formula & symmetry & functional & result \\
\hline
BiSbSe₃ & R3m, #160 & r2SCAN+rVV10 & calculated density 6.69 g/cm3; decomposition energy ΔEd (compound minus competing phases) 14 meV/atom; cohesion energy 3.04 eV/atom \\
Zn₄PNCl₂ & I4̄2m, #121 & r2SCAN+rVV10 & calculated density 4.23 g/cm3; decomposition energy ΔEd (compound minus competing phases) 106 meV/atom; cohesion energy 2.84 eV/atom \\
FeRuSi2 & P21 & r²SCAN & calculated density 7.21 g/cm3; decomposition energy ΔEd (compound minus competing phases) 28 meV/atom; cohesion energy 5.53 eV/atom; D(EF) 0.38 per eV per atom \\
Fe₁₅Pd₄₄B & P4/m, #83 & r²SCAN & calculated density 10.71 g/cm3; decomposition energy ΔEd (compound minus competing phases) 39 meV/atom; cohesion energy 4.40 eV/atom; D(EF) 0.43 per eV per atom \\
CsCuThTe₃ & Cmcm, #63 & r²SCAN & calculated density 6.03 g/cm3; cohesion energy 4.10 eV/atom \\
Sc₂WRu₅B₂ & P4/mbm, #127 & r²SCAN & calculated density 9.95 g/cm3; decomposition energy ΔEd (compound minus competing phases) -44 meV/atom; cohesion energy 6.56 eV/atom; D(EF) 0.60 per eV per atom \\
Hf₉N₁₀H₂ & P1̄, #2 & r²SCAN & calculated density 12.31 g/cm3; decomposition energy ΔEd (compound minus competing phases) 125 meV/atom; cohesion energy 6.85 eV/atom; D(EF) 0.19 per eV per atom \\
EuCo5 & Cmcm & r²SCAN & calculated density 8.25 g/cm3; decomposition energy ΔEd (compound minus competing phases) 57 meV/atom; cohesion energy 4.25 eV/atom; D(EF) 0.51 per eV per atom \\